4H-silicon carbide, complex of Cl replacing C and vanadium replacing Si, 4H polytype, charge +2, spin 1, on the quasi-cubic site of C and the quasi-cubic site of Si, about C3v symmetry, nucleus: C with 4 Si at 1.87 to 1.89 Å, 4.02 Å from the atom with the most spin, mean of 6 alike; r²SCAN on HSE06 geometries (remark: in a test radical the isotropic part was over 25% off the all-electron value); isotropic ¹³C hyperfine coupling a: 4.00 MHz; axial ¹³C hyperfine coupling b (A∥ = a + 2b): 0.55 MHz
C (carbon) (#227), Ru_{C}, charge +1, spin 1/2, about D2d symmetry, nucleus: C with 4 C at 1.51 to 1.56 Å, 2.58 Å from the atom with the most spin, mean of 8 alike; HSE06 hybrid DFT; isotropic ¹³C hyperfine coupling a: 7.01 MHz; axial ¹³C hyperfine coupling b (A∥ = a + 2b): 1.47 MHz; net spin on the atom (in its Voronoi cell): 0.006 electrons; net s spin on the atom (in its PAW sphere): 0.001 electrons; net p spin on the atom (in its PAW sphere): 0.004 electrons